{"compound": "trigonal HfZrS3Se", "space_group": "P3m1", "system": "point defect As_{S} (site 1 of 3), 1 out of 12", "method": "DFT-PBE", "remark": "doubtful: it includes the strain energy of another functional's geometry", "energy of substitution [eV]": 2.78}
{"compound": "InAlO3", "space_group": "P63/mmc", "system": "Mg substituting for Al, 1 in 6", "method": "PBE+D3(BJ)", "remark": "doubtful: it includes the strain energy of another functional's geometry", "energy of substitution [eV]": 2.56}
{"compound": "α-SnS", "space_group": "Pnma", "system": "Cl substituting for S, under +2.4% of biaxial strain in the (100) plane, 1 in 16", "method": "DFT (LDA)", "remark": "doubtful: it includes the strain energy of another functional's geometry", "energy of substitution [eV]": -0.03}
{"compound": "tetragonal copper indium telluride (CuInTe2)", "space_group": "I-42d", "system": "point defect Hg_{In}, 1 out of 8", "method": "DFT-PBE", "energy of substitution [eV]": 0.59}
{"compound": "β-Ti3Au", "space_group": "Pm-3n", "system": "In substituting for Au, 1 in 8", "method": "MS2", "remark": "doubtful: it includes the strain energy of another functional's geometry", "energy of substitution [eV]": 0.78}
{"compound": "Si3C", "space_group": "P3m1", "system": "B substituting for C, 1 in 9", "method": "MACE-MPA-0 (machine-learned potential)", "energy of substitution [eV]": -0.40}
{"compound": "layered hexagonal aluminum nitride", "system": "point defect In_{Al}, 1 out of 16", "method": "DFT-PBEsol", "energy of substitution [eV]": 4.27}
{"compound": "Al3GaN4", "space_group": "Pm-3m", "system": "C substituting for N (next to 6 Al), 1 in 16", "method": "SevenNet-l3i5+D3(BJ) (machine-learned potential)", "energy of substitution [eV]": 3.70}
{"compound": "triclinic Ti6CN5", "space_group": "P-1", "system": "point defect F_{N} (site 1 of 3), 1 out of 10", "method": "DFT (LDA)", "remark": "doubtful: it includes the strain energy of another functional's geometry", "energy of substitution [eV]": 0.18}
{"compound": "trigonal HfTi2N3", "space_group": "P-3m1", "system": "point defect Zr_{Ti}, 1 out of 8", "method": "PET-OMat-S (machine-learned potential)", "energy of substitution [eV]": 0.10}
{"compound": "rhombohedral Nb2CN", "space_group": "R-3m", "system": "point defect Sb_{Nb}, 1 out of 14", "method": "DFT (LDA)", "energy of substitution [eV]": 5.84}
{"compound": "filled skutterudite LaFe4P12", "system": "point defect S_{P}, 1 out of 24", "method": "DFT-PBE", "energy of substitution [eV]": -0.29}
{"compound": "zircon-type hafnium silicate", "system": "point defect Sc_{Hf}, 1 out of 6", "method": "PET-OMat-S (machine-learned potential)", "energy of substitution [eV]": 2.50}
{"compound": "monoclinic Si2GeN4", "space_group": "P2_1/m", "system": "point defect C_{N} (site 4 of 4), 1 out of 16", "method": "DFT (r2SCAN)", "remark": "doubtful: it includes the strain energy of another functional's geometry", "energy of substitution [eV]": 3.21}
{"compound": "CoCuAl", "space_group": "F-43m", "system": "Mn substituting for Cu, 1 in 8", "method": "MACE-MPA-0 (machine-learned potential)", "energy of substitution [eV]": -0.40}
{"compound": "Pb2TeS", "space_group": "R-3m", "system": "Se substituting for S, under -1.5% of biaxial strain in the (0001) plane ({111} on the underlying cubic axes), 1 in 7", "method": "DFT-PBE", "energy of substitution [eV]": -0.02}